Simulation summary

* Pd₃Sn₄ (C2/m): HSE06 hybrid DFT formation energy -0.57 eV per atom
* ScCu₂Al₃ (P6/mmm): GGA-PBEsol formation energy -0.34 eV per atom
* Mg₃Zn₄Se₇ (R3m): HSE06 hybrid DFT formation energy -1.10 eV per atom
* Cd₂Zn₃S₃Te₂ (R3m): GGA-PBEsol formation energy -0.52 eV per atom
* IrAgCu₂ (P4/mmm): r²SCAN+SOC formation energy 0.16 eV per atom
* Al₂BN₂P (Imm2): r2SCAN meta-GGA formation energy -0.98 eV per atom
* ScInSnAl (Pmmm): PET-MAD-S 1.6 (machine-learned potential) formation energy -0.34 eV per atom
* Rb₂TlI₃ (Immm): r2SCAN meta-GGA formation energy -1.52 eV per atom